Computed values

| Compound | Space group | Theory | Result |
|---|---|---|---|
| CaAl2Se2S2 | Ama2 | HSE06 | calculated least direct gap 4.23 eV; calculated band gap with spin-orbit coupling 4.03 eV |
| BaAgSeF | P4/nmm | r²SCAN | formation energy -2.28 eV per atom |
| FeGa4Al | I4/mcm | derived from the RPA on the volume (on r²SCAN's orbitals) | density by the RPA 6.34 g/cm³ |
| Ti<sub>3</sub>NbC<sub>4</sub> | R-3m | r²SCAN | bulk modulus 275 GPa |